Within r²SCAN, VNiSi in Pnma is found to have an averaged V self-IFC of 167 N/m, an averaged Ni self-IFC of 199 N/m and an averaged Si self-IFC of 234 N/m.

CaCuVTe$_{3}$ in P2$_{1}$/m was studied in r2SCAN+rVV10, where its averaged Ca self-IFC equals 51 N/m, its averaged Cu self-IFC equals 58 N/m, its averaged V self-IFC equals 91 N/m and its averaged Te self-IFC equals 96 N/m.